| Compound | Space group | Method | Result |
|---|---|---|---|
| ScGa | Cmcm | r²SCAN | electron occupation of the 3d subshell per scandium atom 1.7; Sc 3d-band center vs. EF (occupied states) -1.40 eV; electron occupation of the 4s subshell per gallium atom 1.1; Ga 4s-band center vs. EF (occupied states) -6.41 eV; electron occupation of the 4p subshell per gallium atom 2.6; Ga 4p-band center vs. EF (occupied states) -2.20 eV |
| BaFe8As4 | I4/m | r²SCAN | electron occupation of the 4p subshell per arsenic atom 4.2; As 4p-band center vs. EF (occupied states) -4.14 eV |
| Ca4Pd2Pt | R-3m | r²SCAN | electron occupation of the 4d subshell per palladium atom 9.7; Pd 4d-band center vs. EF (occupied states) -2.88 eV; electron occupation of the 5d subshell per platinum atom 9.5; Pt 5d-band center vs. EF (occupied states) -2.93 eV |
| SrPd2Ag3 | P6/mmm | r²SCAN | electron occupation of the 4d subshell per palladium atom 9.6; Pd 4d-band center vs. EF (occupied states) -2.14 eV; electron occupation of the 4d subshell per silver atom 9.9; Ag 4d-band center vs. EF (occupied states) -4.72 eV |
| phoenicochroite (Pb2CrO5) | - | r²SCAN | electron occupation of the 6s subshell per lead atom 1.8; occupied Pb 6s band center relative to the valence band maximum -5.38 eV; electron occupation of the 6p subshell per lead atom 0.9; occupied Pb 6p band center relative to the valence band maximum -2.85 eV; electron occupation of the 3d subshell per chromium atom 3.9; occupied Cr 3d band center relative to the valence band maximum -4.42 eV |
| MoPd3 | R-3m | r²SCAN | electron occupation of the 4d subshell per molybdenum atom 5.1; Mo 4d-band center vs. EF (occupied states) -2.81 eV; electron occupation of the 4d subshell per palladium atom 9.3; Pd 4d-band center vs. EF (occupied states) -2.98 eV |
| Ca2MgRhO6 | P21/c | r²SCAN | electron occupation of the 4d subshell per rhodium atom 6.4; occupied Rh 4d band center relative to the valence band maximum -4.85 eV; electron occupation of the 2p subshell per oxygen atom 5.1; occupied O 2p band center relative to the valence band maximum -2.15 eV |
| Fe5Si3 | Cmmm | r²SCAN | electron occupation of the 3d subshell per iron atom 7.1; Fe 3d-band center vs. EF (occupied states) -2.44 eV; electron occupation of the 3p subshell per silicon atom 2.9; Si 3p-band center vs. EF (occupied states) -5.35 eV |